{"formula": "ordered In0.25Ga0.75N", "sg": "#25", "case": "neutral vacant Ga site (site 1 of 2), 32-atom cell", "xc": "GW (G0W0@r²SCAN)", "calculated highest occupied to lowest unoccupied eigenvalue gap [eV]": 0.686}
{"formula": "ZrTi2Te6", "sg": "#162", "case": "In at the Ti position, 1 in 6", "xc": "r²SCAN+rVV10", "substitution energy E_sub [eV]": 2.23}